DFT results

Calculations on interstitial O near the interface of HfO2/SiO2 on Si(001) (0.8 Å into the Si from interface 1, the upper (001) face of Si against SiO2, bonded to 2 Si at charge 0, bonded to 2 Si at charge -2) with hybrid DFT (HSE06) (remark: one site in one model; one charge is only metastable; the defect moves or rebonds away from this site; not converged with the cell's size; its depth differs with its charge; this method missed its lab check; includes rebonding) yield a total mass-weighted displacement, 0/-1 of 20.5 amu^½ Å.
Calculations on the reaction Al(CH3CH(CH2)CH3)3Cl* + TiCpCl2* → Al(CH3CH(CH2)CH3)2Cl* + Ti(CH3CH(CH2)CH3)CpCl2* on Al-terminated Al3Ti(110) with harmonic transition-state theory on optB88-vdW//rev-vdW-DF2 (remark: the same calculation in rev-vdW-DF2 missed its lab check on barriers; an adsorbate's ring lies on the surface, and has nearly left its metal; further bonds break past the saddle) yield a log10 of the reverse rate coefficient in s⁻¹ per surface site at 300 °C, for unit coverages of the reacting species of 1.9.
Calculations on an O atom (bonded to 3 In; 2.77 Å from the defect) at an O vacancy (charge +2; the missing O was bonded to 3 In and 1 Zn; nearest metals In at 2.3 Å, In at 2.3 Å, In at 2.6 Å, Zn at 2.7 Å and In at 3.3 Å) in amorphous In-Zn oxide (In:Zn = 2:1) with LAK on r²SCAN geometries (remark: such values missed their lab check; a learned potential made the glass; includes a lasting rearrangement of the glass) yield a nuclear quadrupole coupling constant C_Q of ¹⁷O of 5.27 MHz.
With HSE06 on r²SCAN geometries, we obtain for an In atom (bonded to 5 O; 2.62 Å from the defect) at an O vacancy (charge 0; the missing O was bonded to 2 In and 2 Zn; nearest metals In at 1.4 Å, Zn at 1.7 Å, In at 2.6 Å, Zn at 2.7 Å and Zn at 3.0 Å) in a-In-Zn-O (cation ratio In:Zn = 1:1) (remark: such values missed their lab check, which had only other elements; a learned potential made the glass; it may ionize in a larger cell) a C_Q(¹¹⁵In) of -171 MHz.
Calculations on a single Sn adatom at a close-packed step of Ta(110) with DFT-PBEsol (remark: the same calculation in r2SCAN+rVV10 missed its lab check on barriers) yield a hop barrier on the terrace at the top of the step of 0.251 eV, a migration barrier along the step bottom, by hopping of 0.389 eV, an energy barrier for an adatom at the upper step edge to hop down to the lower terrace of 0.897 eV, a saddle-point energy for hopping down the step relative to the terrace-diffusion saddle point of 0.588 eV, an E_a for step descent by exchange (initial state at the upper step edge) of 0.694 eV and an excess energy of the exchange-descent transition state over the terrace-diffusion transition state of 0.385 eV.
Calculations on an interstitial Mo atom in hydrogenated amorphous carbon (a-C:H) containing 36 at.% H (charge q = 0, average of all cells) with DFT (r2SCAN) (remark: the glass is a bond-switching model; an electronic state is unsure) yield an elastic strain energy of the glass network at the start of migration of 4.96 eV.
Calculations on acetic-acid cleavage of the Si–N bond in SiF3–N(SiH3)2 (Si3N4 cluster model) in aqueous solution (3 additional explicit water molecules, 1 M etchant, associative mechanism) with PBE0-D3(BJ)/SMD//B3LYP-D4 (remark: this method missed its lab check; another of the molecules may react from a side branch more easily; ωB97M-V's Si-N barriers are far below those from measured etch rates) yield a Gibbs free energy barrier at 25 °C (largest rise from the reactants or any preceding minimum) of 44.0 kJ mol⁻¹ and a log₁₀(k_TST/s⁻¹) per bond (25 °C, [etchant] = 1 M) of 5.1.
Calculations on the reaction N-SiI3* + NH3 → N-SiI2(NH2)* + HI (co-reactant's ligand exchange; following N-H* + SiI4 → N-SiI3* + HI; the grafted Si is bonded to one NH of the surface) on β-phase Si3N4(0001) at coverages of 6.0 NH2 nm⁻² and 6.0 NH nm⁻² (slab area 1.50 nm² per cell) with r²SCAN+rVV10 (remark: not checked against measurements) yield a reactant adsorption energy (negative if bound) of -0.52 eV, an energy of reaction ΔE_r (reactants and products both separated) of 0.12 eV, a ΔE_rxn (separated reactants → separated products, best site found) of 0.02 eV, an energy change on going from infinitely separated reactants to surface-bound products, before any desorb of -0.22 eV and a gaseous product desorption energy of 0.34 eV.
Calculations on the reactant complex of the gas-phase abstraction Al(C2H5)3 + F → Al(CH3CH)(C2H5)2 + HF (doublet) with PW6B95-D3(BJ)//ωB97X-D3(BJ) (remark: not checked against measurements) yield an enthalpy relative to the separated reactants at 298 K of -396.3 kJ mol⁻¹.
Calculations on the gas-phase dissociation CrO2Et2⁺ (rearranged) → CrO2Et⁺ + C2H5 with ωB97M-V//ωB97X-D3(BJ) (remark: not checked against measurements; unsure, as CCSD(T) disagrees) yield a D(0 K) of 3.27 eV.
Calculations on the reactant complex of the gas-phase protolysis Ni(tmeda)ClF + HF → Ni(tmeda)F2 + HCl (triplet; tmeda: tetramethylethylenediamine) with PBE0-D3(BJ)//ωB97X-D3(BJ) (remark: not checked against measurements) yield an enthalpy relative to the separated reactants at 298 K of -75.3 kJ mol⁻¹.
Calculations on the etch reaction MgO(s) + 2 HCl(g) + CH3CN(g) → MgCl2(CH3CN)(g) + H2O(g) of MgO (bulk) [Fm-3m] with HSE06-D3(BJ)//r²SCAN+rVV10 (remark: only r2SCAN+rVV10 has a lab check's verdict) yield an overall reaction energy per removed atom of 0.54 eV.
With ωB97X-D3(BJ), we obtain for the reactant complex (RC) of the oxidative addition Mo(CH2CHCHCH2)2(g) + HCl(g) → MoH(CH2CHCHCH2)2Cl(g) (triplet state) a Cl–H distance (bond broken in the reaction) of 1.30 Å, a bond order (Mayer) of the Cl–H bond broken on going from reactants to products of 0.92, a Mo–Cl separation for the bond created by the reaction of 4.03 Å, a MBO of the Mo–Cl bond that forms in the reaction of 0.04, a Mo–H separation for the bond created by the reaction of 2.81 Å and a MBO of the Mo–H bond that forms in the reaction of 0.03.
With ωB97X-D3(BJ), we obtain for the transition state of the gas-phase abstraction Rh(EtCp)(cod) + CH3 → Rh(cyclo[CH2CH2CHCHCH2CHCHCH])(EtCp) + CH4 (doublet path; cod: 1,5-cyclooctadiene) a breaking C–H bond length of 1.28 Å, a Mayer bond order of the scissile carbon–hydrogen bond of 0.56, an incipient C–H bond distance of 1.44 Å and a Mayer bond order of the forming C-H bond of 0.48.
With B3LYP-D4/C-PCM, we obtain for the first transition state in the aqueous oxidation of the Si-Si bond of Si(SiH3)2(OH)-SiH3 (a cluster model of silicon) by H2O2 (4 further explicit waters, etchant at 1 mol/L, multistep oxidation; at this point: Si-O forms and H transfer) an internuclear distance of the scissile Si–Si bond to the leaving group of 2.364 Å, a magnitude of the imaginary wavenumber of 306 cm^-1, a Si···O distance for the bond being formed of 2.055 Å and an angle between the incoming and leaving groups at the reaction center of 84 degrees.
With rev-vdW-DF2, we obtain for RuCl2(CO)3* on Al-terminated RuAl(100) precovered with 14.9 Al*/nm² (cell cross-section 1.07 nm^2) (remark: it may split as it lands; the layer is metastable) a longest Ru-Cl bond length in the adsorbate of 2.72 Å.